First-principles data

crystal	symmetry	system	theory	result
Bi2Ti2O7	P41212, tetragonal	-	r2SCAN meta-GGA	formation energy -2.40 eV/atom
Ta2CSe	P-3m1, trigonal	(0001)-oriented surface	r2SCAN meta-GGA	surface energy 0.04 J/m2